compound	case	functional	remark	oxygen-17 quadrupolar coupling C_Q [MHz]	asymmetry parameter η of the electric field gradient tensor
a-InGaZnO4 at a low density of 5.53 g/cm³	O atom (bonded to 1 Ga and 3 Zn; 2.66 Å from the defect) at interstitial H (charge -1; as H on metal; nearest metals Ga at 1.7 Å, Ga at 2.0 Å, Zn at 2.9 Å, Ga at 2.9 Å and Ga at 3.4 Å)	r2SCAN	such values missed their lab check; a learned potential made the glass; usually not the lowest form at this charge; includes a lasting rearrangement of the glass	-1.70	0.83